First-principles data

a free-standing (101)-oriented anatase TiO2 film (I41/amd, 6 cation layers thick) (2×1 cell, bare, doped with 1 La for Ti and 1 F for O per 39 Å² cell, dopants in the middle layers) was studied in one-shot HSE06 on r²SCAN+rVV10 orbitals and geometries (remark: not checked against measurements; one-shot gaps come out too wide in this compound; the k-mesh can miss a band edge), where its EEA on the high-vacuum-level side of the film equals 4.11 eV, its electron affinity (E_vac − EC), lower-E_vac surface equals 4.06 eV and its computed VBM–CBM gap (counting any surface states) equals 4.2 eV. Within r²SCAN+rVV10, a freestanding Hf0.5Zr0.5O2 membrane with (010) faces and 6 cation layers, derived from the polar oIII polymorph (Pca2_1) (polar axis c, Hf and Zr in alternate planes, with 2 × (O added as a peroxide) on each face per 27 Å² cell) (remark: not checked against measurements; the k-mesh can miss a band edge) is found to have an E_vac − E_CBM(bulk) at the surface with the higher vacuum level of 4.79 eV and a χ (bulk CBM, lower-E_vac side) of 3.62 eV. Within one-shot HSE06 on r²SCAN+rVV10 orbitals and geometries, a free-standing (111) slab of monoclinic (P21/c) HfO2 with 5 cation layers (with 3 HCl taken up on each face per 49 Å² cell) (remark: not checked against measurements; sensitive to the arrangement of H; the k-mesh can miss a band edge) is found to have a χ (bulk CBM, two-surface average) of 4.04 eV. Within HSE06 on r²SCAN+rVV10 geometries, a freestanding ZrO2 membrane with (011) faces and 4 cation layers, derived from the polar oIII polymorph (Pca2_1) (polar axis c, with 3 H2O taken up on each face and 1 × (H⁺ taken off on the positive face and H⁺ added on the negative face) per 38 Å² cell) (remark: not checked against measurements; some molecules are loosely bound and turn easily; sensitive to the arrangement of H; the k-mesh can miss a band edge) is found to have an Eea relative to the bulk conduction-band edge (positively polarised face) of 1.43 eV.